First-principles data

compound & symmetry & system & method & result \\
\hline
CoCuSn & P63/mmc & (11-20) surface, 6.4 Å film & DFT-PBEsol & work function 4.6 eV \\
NiAl(10-10) surface & R-3m & slab thickness = 5.5 Å & DFT-PBE & DOS within ~0.2 eV of E$_{F}$ 0.716 states/eV per atom \\